First-principles data

With r2SCAN on HSE06 geometries, we obtain for a complex of a substitutional titanium impurity at the hafnium site and a substitutional sulfur impurity at the oxygen site in monoclinic HfO2 [P21/c, #14] (charge -2, spin 1, on the O site with 3 Hf at a mean 2.08 Å, about C1 symmetry, nucleus: O with 3 Hf at 2.09 to 2.21 Å and 1 Ti at 2.16 Å, 2.16 Å from the atom with the most spin) an oxygen-17 quadrupole coupling constant (QCC) of 0.32 MHz and a Voronoi spin population of the atom of 0.049 electrons.